DFT results

crystal & space group & case & functional & remark & result \\
\hline
amorphous InGaZnO$_4$ generated with a cooling rate of 270 K/ps & - & Zn atom (neighbours O at 1.90, 1.91, 1.99 and 2.22 Å; nearest metal Zn at 2.68 Å; 2.7 Å from the defect) at an O vacancy (charge +2; the missing O was bonded to 2 Ga and 1 Zn; nearest metals Ga at 2.1 Å, Ga at 2.7 Å, Zn at 2.7 Å, Ga at 3.4 Å and Zn at 3.9 Å) & r2SCAN ΔSCF & not checked against measurements; a learned potential made the glass; without the cell's charged background, about 0.2 eV higher per unit of positive charge & Zn 2p binding energy relative to the average for zinc in the defect-free film 0.31 eV \\
N-precovered Rh(111) (4.0 N per nm²) with adsorbed CCHCHCHCCHCHC & - & slab area 1.01 × 10⁻¹⁴ cm² per cell & rev-vdW-DF2 & the layer rearranges into a higher form than its reference, and a lower one may exist & q$_{ads}$ (Bader) -0.65 e; work function shift upon adsorption -1.11 eV; largest harmonic frequency of the adsorbed species 3084 cm⁻¹ \\
amorphous In-Ga-Zn oxide (In:Ga:Zn = 5:1:3) & - & In atom (bonded to 6 O; 3.72 Å from the defect) at an O vacancy holding two H (charge +2; as one H on metal and a hydroxyl; the missing O was bonded to 3 In and 1 Ga; nearest metals Ga at 1.8 Å, In at 2.3 Å, In at 2.3 Å, In at 2.3 Å and In at 3.5 Å) & r²SCAN & such values missed their lab check, which had only other elements; a learned potential made the glass & C_Q(¹¹⁵In) -202 MHz; electric-field-gradient (EFG) asymmetry η 0.49 \\
(OH + H)/Ge(100)-(2×1) with one pair on every dimer and all pairs oriented alike along the row & - & band of the rock of CH3 bonded to N (the 2nd highest in wavenumber of 3 such; 3 modes per cell) at the reacting site after the step O-H* + Hf(NMe2)4 → O-Hf(NMe2)3* + HNMe2, computational cell 1.3 nm² in area & GGA-PBEsol & not checked against measurements; the product may have lower forms & infrared intensity per cell for polarization perpendicular to the surface 1.9 km/mol \\
polar AbA BcB configuration of parallel bilayer MoSe$_2$ & - & under +1% biaxial strain, stacking listed bottom to top, anions in uppercase & rev-vdW-DF2 with spin-orbit coupling & not checked against measurements & computed band gap 1.08 eV \\
the gas-phase dissociative ionization e⁻ + Ru(dmae) → Ru + dmae⁺ (rearranged) + 2 e⁻ & - & dmae: 2-dimethylaminoethoxo & r2SCAN-D4//ωB97X-D3(BJ) & not checked against measurements; a ground state's spin is unsure; an atom's spin-orbit lowering may be too small & thermodynamic threshold (T = 0 K) 8.29 eV \\
hcp ruthenium & P6$_3$/mmc, #194 & Pd substitutional & r²SCAN & the same calculation in PBEsol missed its lab check & lowest principal elastic dipole moment (positive sign: defect expands the lattice) 2.0 eV; intermediate eigenvalue of the elastic dipole tensor (positive for lattice expansion) 2.0 eV; P$_1$ (elastic dipole principal values ordered P$_1$ ≥ P$_2$ ≥ P$_3$, positive for dilatation of the crystal) 3.2 eV \\
Sc–Rh pair (neutral atoms, isolated) & - & lowest state found, repulsive part of V(R), classical collision of moving Sc with stationary Rh, lab-frame projectile energy & scalar-relativistic r2SCAN & not checked against measurements & nuclear stopping cross section at 144 eV 222 eV Å²; nuclear stopping cross section at 431 eV 432 eV Å²; nuclear stopping cross section at 1437 eV 815 eV Å²; nuclear stopping cross section at 4311 eV 1240 eV Å² \\